Ga2Se3 (I4_1md, no. 109), (101) surface plane, terminated by half a layer of Ga over 3 Se, from the bulk band edges
functional: r²SCAN+rVV10
ionization energy: 5.48 eV

AgFSrTe (P4/nmm, no. 129), (102) surface plane, terminated by AgF over Te, from the bulk band edges
functional: r²SCAN
ionization energy: 4.37 eV